| compound | case | theory | remark | result |
|---|---|---|---|---|
| polar o-phase (Pca21) Hf0.5Zr0.5O2 (011) film with 8 layers of metal ions and vacuum on both sides | c-axis polarization, alternating hafnium and zirconium planes, uptake of 1 NH2⁻ per 37 Å² on the positive face and as many H⁺ on the negative face | r2SCAN on r2SCAN+rVV10 geometries | not checked against measurements; the bare film is only metastable | reaction energy ΔE per +/− charge pair deposited on the surfaces of the adsorbate-free slab, with NH3 as reactant (negative if downhill) -2.166 eV |
| a free-standing (111) film of 5 cation layers cut from non-polar orthorhombic (Pbcn) ZrO2 | indexed on a 5.0 × 5.6 × 5.2 Å cell, with 4 H2O taken up on each face per 48 Å² cell | r2SCAN+rVV10 | this method missed its lab check; the Pbcn crystal isn't quite a minimum; the bare film is only metastable | [E(slab + n H2O) − E(bare slab) − n E(H2O)]/n -1.380 eV |